Simulation summary

| Formula | Case | Theory | Remark | in-plane infrared intensity Ix + Iy per cell [km/mol] |
|---|---|---|---|---|
| SiO₂(101) (α-cristobalite, 4.9 single silanols/nm²) | band of the Si-O stretch of OH bonded to Hf and Si (one mode per cell) at the reacting site after the step O-H* + HfI4 → O-HfI3* + HI, computational cell 1.6 nm² in area | PBEsol | not checked against measurements; the product may have lower forms; less sure, as it couples to atoms that were held; rough, from few k-points | 390 |